Simulation summary

HSE06 predicts that the neutral point defect V_Rb in MnRbAs in P4/nmm (24-atom supercell, referenced to the pure elements) (remark: doubtful: it includes the strain energy of another functional's geometry) has a defect formation enthalpy ΔHf of 1.24 eV. r2SCAN gives a neutral Mg vacancy (10-fold site) in Mg6AuBi2 in P-62m (27-atom cell, from the pure elements) a defect formation enthalpy ΔHf of 1.38 eV. WC predicts that the neutral point defect V_O (site 1 of 2) in LuSi₂NbO₈ in I4̄ (60-atom supercell, referenced to the pure elements) (remark: doubtful: it includes the strain energy of another functional's geometry) has a defect formation enthalpy ΔHf of 5.45 eV. r2SCAN predicts that the neutral point defect V_Na in HfAg₃NaS₄ in P4̄3m (36-atom supercell, referenced to the pure elements) has a defect formation enthalpy ΔHf of 3.11 eV.